DFT results

We ran HSE06 hybrid DFT on Zn_{In} (site 1 of 3) in Rh-In compound RhIn6 (#123) (dopant: Zn, 8.33%) and found that its average DOS within approximately ±0.4 eV of the Fermi level is 0.333 states/eV per atom. We ran HSEsol on neutral V_{La} (site 3 of 3) in La-Ir compound La7Ir3 (#186) (40-site supercell) and found that its average DOS within approximately ±0.4 eV of the Fermi level is 0.849 states/eV per atom. We ran r2SCAN meta-GGA on Ga_{Sn} (6-fold site) in Y-V-Sn compound YV6Sn6 (#191) (1/18 substitution) and found that its average DOS within approximately ±0.4 eV of the Fermi level is 0.583 states/eV per atom. We ran r2SCAN+SOC on Si_{Ga} (site 2 of 3) in La-Cu-Ga-Al compound La2CuGa4Al3 (#21) (1/12 substitution) and found that its average DOS within approximately ±0.4 eV of the Fermi level is 0.290 states/eV per atom. We ran optB88-vdW on La substituting for Ca in CaTaAs2 (R-3m) (1 in 7) and found that its average DOS within approximately ±0.4 eV of the Fermi level is 0.466 states/eV per atom. We ran HSE06 hybrid DFT on the tantalum nickel silicide TaNiSi (#216) and found that its average DOS within approximately ±0.4 eV of the Fermi level is 0.467 states/eV per atom. We ran DFT (PBEsol) on neutral H_{i} in molybdenum gallium oxide MoGaO4 (#109) (36-site supercell) (remark: doubtful: the moment doesn't fit the electron count, so bands are partly filled on this k-mesh) and found that its average DOS within approximately ±0.4 eV of the Fermi level is 0.372 states/eV per atom, its spin polarisation of the electronic states near the Fermi level is 42.62 %, its M_tot per cell is 6.427 μ_B and its highest spin magnetic moment among all atomic sites is 0.828 μ_B. When the gold indium tin antimonide Au4In2SnSb (#139) is calculated with HSE06 hybrid DFT, the average DOS within approximately ±0.4 eV of the Fermi level is 0.354 states/eV per atom.